Simulation summary

PBE gives Al2YScO6 (P-3m1) (at 2.5 GPa) a V/N of 11.2 A^3/atom.